First-principles data

According to optB88-vdW//rev-vdW-DF2, the reaction MoCp(CO)2(NO)* → MoCp(CO)(NO)* + CO* on Mo(110) precovered with 11.4 O per nm² (lateral cell area: 1.75 nm²) (remark: this method puts whole depositions too far uphill; the layer rearranges into a higher form than its reference, and a lower one may exist; the layer has a lower arrangement that the search missed) has a reaction energy (each species adsorbed separately) of -0.55 eV.

At the optB88-vdW//rev-vdW-DF2 level, the reaction CH3C(CH)CC(CH2)CH3* → CH3C(CH)CC(CH)CH3* + H* on Ru(10-11) (remark: not checked against measurements) shows a reaction energy (each species adsorbed separately) of -0.37 eV.